{"formula": "Ru(0001) (clean surface)", "case": "surface Ru atom (bonded to 9 Ru, and to N of the adsorbate; 0.1 Å above the adsorbate-free surface's top heavy atom) beside intact adsorbed NH3, coverage 0.99 × 10¹⁴ cm⁻²", "xc": "PBEsol ΔSCF on r²SCAN+rVV10 geometries", "Ru 3d5/2 core-electron binding energy (CEBE) from EF on a scale anchored to one measured line [eV]": 279.87, "Ru 3d5/2 CLS relative to the substrate component [eV]": -0.13}